Calculations on HfCl4 adsorbed on a full inhibitor layer of 1,2,4-triazole (bound by triazole + OH* → C2H2N3* + H2O; 4.2 per nm²), less one molecule per cell, on a-HfO₂ (6.7 OH/nm²) (1.19 nm² cell) with r²SCAN+rVV10 (remark: one patch of a glass that a learned potential made; the adsorbed precursor has a lower state, perhaps behind a barrier) yield a shortest distance from the molecule's Hf to an inhibitor's N of 2.35 Å, a height of the precursor's Hf above the undisturbed layer's top heavy atom of 1.4 Å and a net Bader charge of the adsorbed molecule of -0.07 e.